TlSe-type InGaSe$_{2}$, initial symmetry P4/ncc | PBEsol | formation energy -0.50 eV atom⁻¹
rhombohedral intermetallic SrAu$_{3}$ (space group R$\bar{3}$m, rhombohedral) | HSE06 | formation energy -0.50 eV atom⁻¹
orthorhombic barium lanthanum sulfide (Ba$_{2}$La$_{2}$S$_{5}$) (space group Ima2, orthorhombic) | PBEsol | average electron effective mass 0.67 m_0
tetragonal intermetallic VAu$_{3}$ (space group I4/mmm, tetragonal) | PBEsol (remark: not the ground state) | v$_{L}$ (polycrystal) 3.728 km s⁻¹ | polycrystalline shear wave velocity 1.671 km s⁻¹ | Debye temperature from elastic constants 221.4 K